Simulation summary

Task: estimate the PBEsol+SOC result for Mg2Co3Ga (R-3m) (+2% biaxial strain in the (0001) plane).
Answer: computed band gap 0.00 eV